Computed values

* a-Bi–Pb–Ba–O (19.4 at.% Bi, 16.7 at.% Pb, 9 at.% Ba and 54.9 at.% O): r2SCAN+rVV10 (remark: a learned potential made the glass) ρ 7.464 g/cm3, Young's modulus E 29.8 GPa, average coordination number of the cations 4.47, bond length (mean) 2.372 Å, formation energy -1.55 eV per atom
* a-Ti–Bi–La–O (24.6 at.% Ti, 6.7 at.% Bi, 3.9 at.% La and 64.9 at.% O): r2SCAN+rVV10 (remark: a learned potential made the glass) ρ 5.458 g/cm3, Young's modulus E 99.3 GPa, average coordination number of the cations 5.97, bond length (mean) 2.111 Å, formation energy -3.07 eV per atom
* a-Al–Si–O–N (22.6 at.% Al, 19.3 at.% Si, 29.7 at.% O and 28.5 at.% N): r2SCAN+rVV10 (remark: a learned potential made the glass) ρ 2.941 g/cm3, Young's modulus E 170 GPa, average coordination number of the cations 4.10, bond length (mean) 1.780 Å, formation energy -2.09 eV per atom
* a-PTe₄Se₅: r2SCAN+rVV10 (remark: a learned potential made the glass) ρ 4.856 g/cm3, Young's modulus E 17.4 GPa, CN_avg 2.24, bond length (mean) 2.540 Å, formation energy 0.0788 eV per atom
* a-Zn–Si–W–Ga–O (14.2 at.% Zn, 10.2 at.% Si, 7.3 at.% W, 4.7 at.% Ga and 63.6 at.% O): r2SCAN+rVV10 (remark: a learned potential made the glass) ρ 4.741 g/cm3, Young's modulus E 57.7 GPa, average coordination number of the cations 4.29, bond length (mean) 1.834 Å, formation energy -2.23 eV per atom
* a-GeSiAsS (atomic ratio Ge:Si:As:S = 18:14:27:41): a learned potential ρ 3.036 g/cm3, atomic number density 36.29 atoms/nm³, ⟨CN⟩ 2.888
* amorphous Ge40Ga14S46: a learned potential ρ 3.728 g/cm3, atomic number density 41.92 atoms/nm³, ⟨CN⟩ 3.186
* a-GeAsTe (atomic ratio Ge:As:Te = 5:12:83): r2SCAN+rVV10 (remark: a learned potential made the glass) ρ 5.603 g/cm3, Young's modulus E 19.3 GPa, CN_avg 2.43, bond length (mean) 2.766 Å, formation energy 0.114 eV per atom
* a-InAsTe (atomic ratio In:As:Te = 20:12:68): r2SCAN+rVV10 (remark: a learned potential made the glass) ρ 5.635 g/cm3, Young's modulus E 21.1 GPa, CN_avg 2.92, bond length (mean) 2.812 Å, formation energy -0.104 eV per atom
* amorphous Si15Se50S35: r2SCAN+rVV10 (remark: a learned potential made the glass) ρ 3.065 g/cm3, Young's modulus E 9.75 GPa, CN_avg 2.30, bond length (mean) 2.232 Å, formation energy -0.195 eV per atom
* CoHfB metallic glass (atomic ratio Co:Hf:B = 62:16:22): r2SCAN meta-GGA (remark: a learned potential made the glass) ρ 10.05 g/cm3, CN_avg 11.7, bond length (mean) 2.493 Å, formation energy -0.150 eV per atom
* a-Si–Y–Al–O (18.2 at.% Si, 13.8 at.% Y, 4.4 at.% Al and 63.6 at.% O): r2SCAN+rVV10 (remark: a learned potential made the glass) ρ 3.656 g/cm3, Young's modulus E 89.8 GPa, average coordination number of the cations 5.09, bond length (mean) 1.997 Å, formation energy -3.35 eV per atom
* amorphous Zr51La20Au19Cu10: r2SCAN meta-GGA (remark: a learned potential made the glass) ρ 8.214 g/cm3, CN_avg 12.0, bond length (mean) 3.222 Å, formation energy -0.186 eV per atom
* FeMoGeB metallic glass (atomic ratio Fe:Mo:Ge:B = 64:15:7:14): r2SCAN meta-GGA (remark: a learned potential made the glass) ρ 7.964 g/cm3, CN_avg 12.1, bond length (mean) 2.558 Å, formation energy 0.100 eV per atom
* amorphous Ta44Al36La20 oxide: a learned potential ρ 6.132 g/cm3, atomic number density 73.27 atoms/nm³, average coordination number of the cations 5.686
* amorphous Hf85Si15 oxynitride with 50% N: r2SCAN+rVV10 (remark: a learned potential made the glass) ρ 9.199 g/cm3, Young's modulus E 161 GPa, average coordination number of the cations 5.62, bond length (mean) 2.092 Å, formation energy -2.59 eV per atom
* a-Hf–Al–O–N (31.1 at.% Hf, 8.8 at.% Al, 30.1 at.% O and 30.1 at.% N): r2SCAN+rVV10 (remark: a learned potential made the glass) ρ 8.978 g/cm3, Young's modulus E 163 GPa, average coordination number of the cations 5.56, bond length (mean) 2.092 Å, formation energy -2.59 eV per atom
* CaZrMg metallic glass (atomic ratio Ca:Zr:Mg = 68:20:12): r2SCAN meta-GGA (remark: a learned potential made the glass) ρ 2.180 g/cm3, CN_avg 12.2, bond length (mean) 3.715 Å, formation energy 0.136 eV per atom
* a-Si–B–Ge–O (19.9 at.% Si, 13.5 at.% B, 2.1 at.% Ge and 64.4 at.% O): r2SCAN+rVV10 (remark: a learned potential made the glass) ρ 2.160 g/cm3, Young's modulus E 43.8 GPa, average coordination number of the cations 3.62, bond length (mean) 1.549 Å, formation energy -2.73 eV per atom
* a-B–Si–Ca–O (17.8 at.% B, 11.9 at.% Si, 9.9 at.% Ca and 60.4 at.% O): r2SCAN+rVV10 (remark: a learned potential made the glass) ρ 2.470 g/cm3, Young's modulus E 59.8 GPa, average coordination number of the cations 4.18, bond length (mean) 1.841 Å, formation energy -2.89 eV per atom
* amorphous Si90Ti10 oxide: a learned potential ρ 2.229 g/cm3, atomic number density 64.88 atoms/nm³, average coordination number of the cations 4.015
* amorphous Ge24Sb8Te68: r2SCAN+rVV10 (remark: a learned potential made the glass) ρ 5.485 g/cm3, Young's modulus E 20.4 GPa, CN_avg 2.62, bond length (mean) 2.717 Å, formation energy 0.0462 eV per atom
* a-GeSiSbS (atomic ratio Ge:Si:Sb:S = 16:10:44:30): r2SCAN+rVV10 (remark: a learned potential made the glass) ρ 4.488 g/cm3, Young's modulus E 29.1 GPa, CN_avg 3.01, bond length (mean) 2.562 Å, formation energy -0.145 eV per atom
* amorphous Al56La20Ta18Si6 oxide: a learned potential ρ 4.854 g/cm3, atomic number density 75.80 atoms/nm³, average coordination number of the cations 5.238